First-principles data

1. wurtzite AlN (space group P63mc), W on Al's site, charge 0, spin 3/2, about Cs symmetry, nucleus: N with 3 Al at 1.86 to 1.88 Å and 1 W at 2.18 Å, 2.18 Å from the atom with the most spin: HSE06 (remark: the ground state is unsure) ¹⁴N isotropic hyperfine coupling constant 7.68 MHz, nitrogen-14 anisotropic hyperfine parameter (A∥ − a)/2 0.54 MHz, ¹⁴N quadrupole coupling constant e²qQ/h 0.22 MHz, asymmetry parameter of the electric-field-gradient (EFG) tensor 0.72, ∫(ρ↑ − ρ↓) dV over the atom's Voronoi cell 0.145 electrons, PAW-sphere s spin population of the atom 0.008 electrons